{"compound": "GaN", "system": "pair made of As substituting for N and F substituting for N, charge state +2, Cs symmetry", "method": "RPBE at r2SCAN's lattice", "average distance between the defect F and its 3 neighbouring Ga atoms in a supercell of 72 lattice sites sampled at a single k-point [Å]": 2.185}